Computed values

At the HSE06 level, vanadium at the yttrium position in rhombohedral yttrium oxyfluoride (remark: less sure for a partly filled d or f shell; the host's gap may be too narrow; this method missed its lab check) shows a transition level above valence band (+2/+1) of 2.26 eV, a transition level below conduction band (+2/+1) of 4.38 eV, a transition level above valence band (+1/0) of 3.07 eV, a transition level below conduction band (+1/0) of 3.57 eV, a transition level above valence band (0/-1) of 4.83 eV and a transition level below conduction band (0/-1) of 1.81 eV.
At the r2SCAN+rVV10 with spin–orbit coupling level, Hf on B's site in free-standing monolayer h-BN (remark: such values missed their lab check) shows a transition level above valence band (+1/0) of 1.38 eV and a transition level relative to the vacuum level (+1/0) of -4.67 eV.
According to HSE06, the Fe_i defect in YAG garnet (remark: a lower state may be missing; less sure for a partly filled d or f shell; the host's gap may be too narrow; this method missed its lab check) has a transition level above valence band (+3/+2) of 1.92 eV, a transition level below conduction band (+3/+2) of 4.36 eV, a transition level above valence band (+2/+1) of 4.48 eV, a transition level below conduction band (+2/+1) of 1.81 eV, a transition level above valence band (+1/0) of 5.77 eV and a transition level below conduction band (+1/0) of 0.52 eV.
According to HSE06, the Fe_Ga-F_N complex in GaN (gallium nitride) (lowest-energy configuration for each charge state) (remark: not checked against measurements) has a transition level above valence band (+2/+1) of 1.06 eV, a pressure coefficient of the transition level's height above the valence band (+2/+1) of 2 meV/GPa and a pressure coefficient of the transition level's depth below the conduction band (+2/+1) of 36 meV/GPa.
At the r²SCAN level, the H_i-Cu_Ga complex in GaAs (gallium arsenide) (overall spin moment 1 μB when the defect charge is 0, 0 μB when it is -1) (remark: depends on the cell's size; this method missed its lab check) shows a transition level above valence band (0/-1) of 0.15 eV and a transition level below conduction band (0/-1) of 0.81 eV.
At the DD-r2SCAN level, the Ga_Mg defect in MgO (magnesium oxide) (overall spin moment 0 μB when the defect charge is +1, 1 μB when it is 0) (remark: one charge is never the lowest (negative U)) shows a transition level above valence band (+1/0) of 7.31 eV and a transition level below conduction band (+1/0) of 1.31 eV.
According to HSE06, the Si_Y-F_O complex in cubic yttrium oxide (lowest-energy configuration for each charge state) (remark: not checked against measurements) has a transition level above valence band (0/-1) of 5.08 eV, a pressure coefficient of the transition level's height above the valence band (0/-1) of 51 meV/GPa and a pressure coefficient of the transition level's depth below the conduction band (0/-1) of -22 meV/GPa.
According to G0W0@r2SCAN + r2SCAN relaxation energies, the Au_i defect in α-calcium fluoride (remark: a lower state may be missing; the guest may have taken a host atom's site; spin-orbit coupling matters here, and is left out; less sure for a partly filled d or f shell; an unsure finite-size correction; the carriers may be the host's own; a charge may not be stable; the host's gap may be too narrow; not converged with the cell's size; not checked against measurements) has a transition level above valence band (+3/+2) of 2.56 eV.
At the HSE06 level, the Nb_Zn defect in ordered ZnSe0.25S0.75 in P-43m (alloy with ordered site occupancies) (remark: less sure for a partly filled d or f shell; the host's gap may be too narrow) shows a transition level above valence band (+2/+1) of 0.68 eV, a transition level below conduction band (+2/+1) of 2.36 eV, a transition level above valence band (+1/0) of 2.51 eV and a transition level below conduction band (+1/0) of 0.52 eV.
According to DD-RSH-CAM, the Au_Ga defect in ordered Ga0.25Al0.75P in P-43m (alloy with ordered site occupancies) (remark: spin-orbit coupling matters here, and is left out; less sure for a partly filled d or f shell) has a transition level above valence band (+1/0) of 0.32 eV, a transition level below conduction band (+1/0) of 2.14 eV, a transition level above valence band (0/-1) of 1.01 eV, a transition level below conduction band (0/-1) of 1.46 eV, a transition level above valence band (-1/-2) of 1.43 eV and a transition level below conduction band (-1/-2) of 1.04 eV.
At the r2SCAN with HSE06 band edges level, the W_Zn defect in ordered Mg0.125Zn0.875Se in F-43m (ordered-alloy cell, site 4b, Se coordination number 4, mean interatomic distance to these Se atoms 2.47 Å) (remark: spin-orbit coupling matters here, and is left out; less sure for a partly filled d or f shell; the host's gap may be too narrow) shows a transition level above valence band (+2/+1) of 1.38 eV, a transition level below conduction band (+2/+1) of 1.12 eV, a transition level above valence band (+1/0) of 2.02 eV and a transition level below conduction band (+1/0) of 0.48 eV.
At the G0W0@r2SCAN + r2SCAN+rVV10 relaxation energies level, the W_Ge defect in ordered GeSe0.75S0.25 in P-1 (ordered alloy, Wyckoff position 2i with 1 S and 2 Se neighbors at an average distance of 2.53 Å) (remark: spin-orbit coupling matters here, and is left out; less sure for a partly filled d or f shell; not converged with the cell's size; not checked against measurements) shows a transition level above valence band (-1/-2) of 1.25 eV.
At the r2SCAN+rVV10 on r2SCAN geometries level, interstitial Sn in Si-rich a-SiN:H (13 at.% H) (average of the lowest-energy sites of the cells) (remark: not checked against measurements; the glass is a bond-switching model; charge or spin leaves the guest in some cells; a charge between them is left out, as it didn't stay on the guest; inside a band) shows a transition level above valence band (+4/+2) of -0.71 eV.
At the DD-RSH-CAM level, the Zr_Al defect in ordered In0.5Al0.5P in P-4m2 (remark: less sure for a partly filled d or f shell; this method missed its lab check) shows a transition level above valence band (+1/0) of 1.54 eV, a transition level below conduction band (+1/0) of 0.83 eV, a transition level above valence band (0/-1) of 2.20 eV and a transition level below conduction band (0/-1) of 0.17 eV.
According to r²SCAN, C on O's site next to Fe on Ga's site in β-Ga2O3 in C2/m (in its lowest form at each charge) (remark: the pair may not be bound; not checked against measurements) has a transition level above valence band (+1/0) of 2.08 eV, a pressure coefficient of the transition level's height above the valence band (+1/0) of 13 meV/GPa and a pressure coefficient of the transition level's depth below the conduction band (+1/0) of 32 meV/GPa.
According to r²SCAN, interstitial O in monoclinic ZrO2 in P21/c (net spin 1 μB at charge +1 and 0 μB at charge 0) (remark: one charge is never the lowest (negative U); this method missed its lab check) has a transition level above valence band (+1/0) of 0.32 eV and a transition level below conduction band (+1/0) of 3.83 eV.
At the DD-RSH-CAM level, Pt on Mg's site in MgZnSe2 in P-4m2 (an ordered alloy) (remark: spin-orbit coupling matters here, and is left out; less sure for a partly filled d or f shell) shows a transition level above valence band (+1/0) of 1.14 eV, a transition level below conduction band (+1/0) of 2.61 eV, a transition level above valence band (0/-1) of 2.35 eV, a transition level below conduction band (0/-1) of 1.40 eV, a transition level above valence band (-1/-2) of 3.31 eV and a transition level below conduction band (-1/-2) of 0.44 eV.
According to rev-vdW-DF2, WSe2 (2H, freestanding monolayer, 4% biaxial tension) with Ta in place of one W atom (remark: such values missed their lab check) has a transition level above valence band (+1/0) of -0.26 eV, a transition level below conduction band (+1/0) of 1.35 eV, a transition level relative to the vacuum level (+1/0) of -5.68 eV, a transition level above valence band (0/-1) of 0.44 eV, a transition level below conduction band (0/-1) of 0.65 eV and a transition level relative to the vacuum level (0/-1) of -4.98 eV.
According to r²SCAN, the Zn_Al-Hf_Al complex in AlN (aluminum nitride) (lowest-energy configuration for each charge state) (remark: its two charges lie on unlike sites or axes; not checked against measurements) has a transition level above valence band (0/-1) of 4.77 eV, a pressure coefficient of the transition level's height above the valence band (0/-1) of 11 meV/GPa and a pressure coefficient of the transition level's depth below the conduction band (0/-1) of 31 meV/GPa.
According to HSE06, the Pd_C defect in diamond (carbon) (overall spin moment 1 μB when the defect charge is +1, 2 μB when it is 0) (remark: the spin is unsure) has a transition level above valence band (+1/0) of 2.24 eV and a transition level below conduction band (+1/0) of 3.05 eV.
According to DD-r2SCAN, the O_i-S_Si complex in Si (silicon) (overall spin moment 0 μB when the defect charge is +2, 1 μB when it is +1) has a transition level above valence band (+2/+1) of 0.38 eV and a transition level below conduction band (+2/+1) of 0.76 eV.
At the DD-r2SCAN level, the Co_Ti defect in anatase titanium dioxide (total magnetization (μB): 3 for q = 0, 4 for q = -1, metastable minimum for q = 0) (remark: the same atoms are lower as another defect; the host itself traps this carrier about as well) shows a transition level above valence band (0/-1) of 1.04 eV and a transition level below conduction band (0/-1) of 2.93 eV.
According to G0W0@r2SCAN + r2SCAN relaxation energies, the Pt_i defect in c-boron phosphide (remark: a lower state may be missing; spin-orbit coupling matters here, and is left out; less sure for a partly filled d or f shell; not converged with the cell's size; not checked against measurements) has a transition level above valence band (+1/0) of 0.49 eV.
At the DD-RSH-CAM level, the Pt_Hf defect in hafnon (hafnium silicate) (remark: spin-orbit coupling matters here, and is left out; less sure for a partly filled d or f shell; the carriers may be the host's own; a charge may not be stable) shows a transition level above valence band (+2/+1) of 1.12 eV and a transition level below conduction band (+2/+1) of 7.77 eV.